First-principles data

formula  space group  case  functional  remark  result
B2 Ba2 Cd1 O6  C2/m  uniaxial strain ∥ [010]: +3%, transverse dimensions constant  DFT (PBEsol)  without LO-TO splitting  top optical phonon 1203 cm-1
ordered Cu₃In₀.₅Ga₀.₅  P6̄m2  -  DFT (PBEsol)  -  bulk modulus 140 GPa
Al3 Ga1 N3 P1  P3m1  -  HISS+SOC  -  computed band gap 0.0 eV
Al1 Cu1 V2  I4/mmm  -  DFT (PBEsol)  -  density of states within about 0.2 eV of the Fermi level 0.744 states/eV per atom; mean Fermi velocity 3.433 10⁵ m/s; Drude plasma energy (mean over directions) 4.799 eV; Drude plasma energy (in the basal plane) 5.479 eV; Drude plasma energy (along c) 3.007 eV; resistivity times mean free path, ρλ (mean over directions) 9.226 10⁻¹⁶ Ω m²